formula & space group & system & method & remark & E$_f$ [eV per atom] \\
\hline
PdPtS4 & Pca21 & - & DFT-PBEsol & - & -0.23 \\
rhombohedral Mg$_2$AgO$_6$Cl & R3 & - & SCAN & doubtful: it includes the strain energy of another functional's geometry & -0.89 \\
orthorhombic TaCu$_3$ & Pmmn & - & MACE-MPA-0 (machine-learned potential) & - & 0.10 \\
AgCu8In3 & R3m & - & BEEF-vdW & doubtful: it includes the strain energy of another functional's geometry & 0.03 \\
orthorhombic ZrTiS$_2$ & Pmma & - & RPA@r2SCAN & - & -1.70 \\
Y4GaScN6 & C2/m & - & PET-OMat-S (machine-learned potential) & - & -1.43 \\
tetragonal Zn$_2$SSe & I-42d & - & DFT-PBEsol & - & -0.74 \\
orthorhombic HfSeTe & I2$_1$2$_1$2$_1$ & - & RPA@r2SCAN & - & -0.80 \\
monoclinic LuIn$_2$BiTe$_4$ & P2/m & - & N12 & - & -0.47 \\
monoclinic Ta$_4$CoAl$_3$ & Cm & - & DFT-PBEsol & - & -0.11 \\
rhombohedral Ti$_2$PtNiSi$_2$ & R3m & - & DFT-PBEsol & - & -0.87 \\
rhombohedral AgAlS$_2$ & R3m & - & DFT-r2SCAN & - & -0.83 \\
monoclinic Hg$_2$Tl$_4$SeS & P2/m & - & MACE-MPA-0 (machine-learned potential) & doubtful: it relaxed to a cell whose proportions differ from the given one's by over 8% & -0.27 \\
rhombohedral CuGeO$_3$ & R3c & - & DFT (LDA) & doubtful: it includes the strain energy of another functional's geometry & -1.37 \\
triclinic C$_{14}$N$_2$H$_6$SeS & P1 & - & rVV10 & - & 0.01 \\
Co2Cu3Fe3 & Pm & - & DFT-HSE06 & doubtful: it includes the strain energy of another functional's geometry & 0.08 \\
trigonal ScHf$_3$C$_2$S$_2$ & P3m1 & - & MS2 & doubtful: it includes the strain energy of another functional's geometry & -1.42 \\
MgGeAl2In2Te8 & Cm & - & MS-B86bl & doubtful: it includes the strain energy of another functional's geometry & -0.32 \\
hexagonal RbLuTe$_2$ & P6$_3$/mmc & - & BEEF-vdW & - & -1.33 \\
tetragonal Fe$_3$PtCo$_4$ & P4/mmm & - & PET-OMat-S (machine-learned potential) & - & -0.05 \\
orthorhombic TaNbAl$_6$ & Cmmm & - & OFR2 & doubtful: it includes the strain energy of another functional's geometry & -0.40 \\
tetragonal Rh$_5$Pt$_4$ & I4/mmm & - & DFT-PBEsol & - & -0.02 \\
tetragonal V$_5$WRu$_4$ & P4/mmm & - & r2SCAN+SOC & - & -0.27 \\
tetragonal Mn$_2$Pd$_{12}$BiSb & I4/mmm & spins ferromagnetic & DFT-r2SCAN & - & -0.35 \\
trigonal SnTaSTe$_3$ & P3m1 & - & RPA@r2SCAN & - & -0.33 \\
tetragonal Rb$_2$TeO$_4$ & I4/mmm & - & DFT-HSE06 & doubtful: it includes the strain energy of another functional's geometry & -1.36 \\
monoclinic CuAgBiO$_3$ & Pc & - & SevenNet-0+D3(BJ) (machine-learned potential) & - & -0.69 \\
Ag2CdSiSe2Te2 & Pc & - & DFT-r2SCAN & - & -0.32 \\
cubic NaAg$_2$AlBr$_6$ & Fm-3m & - & DFT-PBEsol & - & -0.64 \\
trigonal NbSn$_4$S$_6$Se$_4$ & P3m1 & - & r2SCAN+D3(BJ)-ATM+SOC & - & -0.61 \\
Ag3AuIn8 & I4/m & - & PET-MAD-S 1.6 (machine-learned potential) & - & -0.07 \\
tetragonal Ca$_2$Li$_5$Al$_2$ & P4/mmm & - & optPBE-vdW & - & -0.04 \\